Computed values

compound  symmetry  case  theory  remark  result  measured
Zr2NbSe6  C2/m  -  HSE06+D3(BJ)  -  density of states within about 0.2 eV of the Fermi energy 0.271 states/eV per atom  -
SrIr2O6  P-31m  -  rev-vdW-DF2  -  density of states within about 0.4 eV of the Fermi energy 0.705 states/eV per atom; near-EF spin polarization 4.82 %; maximum site-projected spin moment 0.497 μ_B  -
Sc3Ir2Ga3  P31m  hafnium dopant on a scandium site, 1 in 9  OFR2  -  density of states within about 0.4 eV of the Fermi energy 0.571 states/eV per atom  -
Co5RhNi5  P1  -  GGA-PBEsol  -  ΔEf 0.01 eV per atom  -
CaBiO3  R3  -  MACE-MPA-0+D3(BJ) (machine-learned potential)  -  elastic stiffness coefficient c44 47.33 GPa; Poisson's ratio (Voigt–Reuss–Hill average) 0.315  -
Cs3IrF6  C2/m  (010) face, 6.4 Å film  HSE  -  ionization energy 4.28 eV  -
NaLiV2Se3S  C2/m  -  HSE12  -  calculated energy gap 0.65 eV  -
A15 Ta3Au  Pm-3n  -  r²SCAN  -  length of lattice vector a 5.210 Å; D_calc 17.38 g/cc; mean nearest-neighbour distance 2.682 Å; average distance from Au to its 12 nearest neighbors 2.912 Å  a = 5.224 Å (A15)
BaSn2Ge2  I4/mmm  cesium dopant on a barium site, 1 in 5  r²SCAN  -  length of lattice vector a 5.009 Å; lattice constant c 11.53 Å; average distance from the impurity site to the 16 nearest atoms 3.841 Å; atomic volume change ΔΩ/Ω0 1.078 %  -
NaBa2Ta3O9  P-3m1  neutral Ta interstitial, 30-atom cell, from the pure elements  r²SCAN  -  formation energy E_f 6.88 eV  -
Hf3TaNb3C7  Cm  neutral carbon monovacancy (site 7 of 7), 42-atom cell  rVV10  -  density of states within about 0.4 eV of the Fermi energy 0.271 states/eV per atom  -
Y3Ni2AuIn3  P-62m  (10-10) face, 6.5 Å film  AM05  -  calculated energy gap 0.00 eV  -
LaAlGe2  Cmcm  (001) face, 9.4 Å film  GGA-PBEsol  -  surface energy σ 0.59 J/m^2  -
In5GaP5Sb  Pmm2  neutral indium monovacancy (site 5 of 5), 24-atom cell, from the pure elements  GGA-PBEsol  doubtful  formation energy E_f 4.02 eV  -
PdAgZnIn  F-43m  aluminum dopant on a zinc site, 1 in 8  r²SCAN  -  density of states within about 0.4 eV of the Fermi energy 0.282 states/eV per atom  -
Cs2Cu2SSe  Amm2  -  PET-OMat-S (machine-learned potential)  -  bulk modulus 15 GPa  -